Computed values

compound & case & functional & result \\
\hline
second transition-state structure of H$_{3}$PO$_{4}$-mediated Ga-O bond rupture in aqueous Ga(OH)$_{2}$(H$_{2}$O)-OSi(OH)$_{3}$ (Ga silicate cluster) & 3 further explicit waters, etchant at 1 mol/L, a path on which the metal first binds the new group; at this point: H transfer & B3LYP-D4/C-PCM & r(Ga–O_leaving) 1.843 Å; magnitude of the imaginary vibrational frequency 499 cm^-1 \\
the second transition state in the aqueous cleavage of the Ga-O bond of Ga(OH)2(H2O)-OSn(OH)3 (a cluster model of an oxide of In, Ga, Zn or Sn, such as IGZO or ITO) by H2O2 (keeping its O-O bond) & 3 further explicit waters, etchant at 1 mol/L, a path on which the metal first binds the new group; at this point: Ga-O breaks & B3LYP-D4/C-PCM & r(Ga–O_leaving) 2.515 Å; magnitude of the imaginary vibrational frequency 62 cm^-1 \\
third intermediate in the aqueous cleavage of the Ga-O bond of Ga(OH)2(H2O)-OSi(OH)3 (a cluster model of a silicate of Ga) by H2O2 (keeping its O-O bond) & 3 further explicit waters, etchant at 1 mol/L, a path on which the metal first binds the new group; at this point: with the bond whole and a new group other than water on the metal & B3LYP-D4/C-PCM & r(Ga–O_leaving) 2.103 Å \\